Crystal, Symmetry, Case, Method, Remark, Surface energy per unit area [J m⁻²]
tetragonal ZnBeGe2As4(101) surface, I-4, -, DFT (r2SCAN), -, 0.8
Sn6S5, C2/m, (22-1) surface, r2SCAN+rVV10, -, 0.3
rhombohedral ZnMg4Se5(11-20) surface, R3m, -, r2SCAN+rVV10, -, 0.6
Sr4Nb2O9, P63/m, (0001) surface, DFT (r2SCAN), -, 0.8
chalcopyrite cadmium tin arsenide(101) surface, -, -, r2SCAN+rVV10, -, 0.7
GaZr3N4, Pm-3m, (100) surface, DFT (r2SCAN), -, 1.2
monoclinic CdAg2SiTe2Se2(100) surface, C2, -, r2SCAN+rVV10, -, 0.3
orthorhombic magnesium tin nitride(320) surface, -, -, r2SCAN+rVV10, may be polar, 2.1